Computed values

At the r2SCAN+D3(BJ) level, stage-2 lithiated graphite (C12Li) shows a DOS near E_F (about ±0.4 eV) of 0.122 states/eV per atom.
According to rVV10, Se7TaTeW3 in P3m1 has a DOS near E_F (about ±0.4 eV) of 0.275 states/eV per atom.
According to DFT-PBEsol, a Mn-for-vanadium substitution in Nb3S6V in P6322 (1 in 4) has a DOS near E_F (about ±0.4 eV) of 0.233 states/eV per atom, a near-E_F spin polarization of 61.83 %, a total magnetic moment per cell of 10.26 μB and a largest atomic spin magnetic moment of 3.681 μB.
According to DFT-PBEsol, MoN8U2W in I4/mmm has a DOS near E_F (about ±0.4 eV) of 0.521 states/eV per atom and a maximum phonon frequency at Γ (simulation cell) of 718.6 cm-1.
According to DFT-PBEsol, a neutral Sb vacancy (next to 10 Ti) in Ti10CuSb5 in C2 (32-atom cell) has a DOS near E_F (about ±0.4 eV) of 1.037 states/eV per atom.
According to DFT (r2SCAN), Al2B2Os in P4/mbm has a DOS near E_F (about ±0.4 eV) of 0.221 states/eV per atom.
According to hybrid DFT (HSE06), Cu6As2PS7 in P1 (close pair) (remark: doubtful: the run may have ended in a false, metastable or unconverged electronic or spin state) has a DOS near E_F (about ±0.4 eV) of 0.170 states/eV per atom.
According to r2SCAN+SOC, Ag4AuCuN2Te8 in P-4 has a DOS near E_F (about ±0.4 eV) of 0.444 states/eV per atom.
At the vdW-DF3-opt2 level, a La-for-Ca substitution in CaCuO2 in P4/mmm (1 in 8) shows a DOS near E_F (about ±0.4 eV) of 0.163 states/eV per atom.
At the DFT-PBEsol level, a Ge-for-C substitution (site 3 of 5) in C5Nb2Si3 in P3m1 (1 in 20) shows a DOS near E_F (about ±0.4 eV) of 0.338 states/eV per atom.
According to mBEEF, a neutral W vacancy in NbWTe4 in P-3m1 (48-atom cell) (remark: doubtful: the cells may differ in a second way, such as a distortion that only some of them made, so their differences needn't come from the stated change) has a DOS near E_F (about ±0.4 eV) of 0.572 states/eV per atom.
According to DFT (LDA), Ga2MoTi3 in P4/mmm has a DOS near E_F (about ±0.4 eV) of 0.728 states/eV per atom.
According to r2SCAN+SOC, neutral H in an interstitial position in K2NbO6Ru in Fm-3m (40-atom cell) has a DOS near E_F (about ±0.4 eV) of 0.460 states/eV per atom.
According to DFT (r2SCAN), S substituting for O (next to 1 Cr, 2 Ni and 1 Zn) in ZnCrNiO4 in Imma (1 in 16) has a DOS near E_F (about ±0.4 eV) of 0.303 states/eV per atom, a near-E_F spin polarization of 99.71 %, a total magnetic moment per cell of 16 μB and a largest atomic spin magnetic moment of 2.483 μB.
At the DFT-PBEsol level, Ag7Cu in I4/mmm shows a DOS near E_F (about ±0.4 eV) of 0.280 states/eV per atom.
At the hybrid DFT (HSE06) level, Ni5Si in Pmmn shows a DOS near E_F (about ±0.4 eV) of 0.288 states/eV per atom, a near-E_F spin polarization of -23.60 % and a largest atomic spin magnetic moment of 0.791 μB.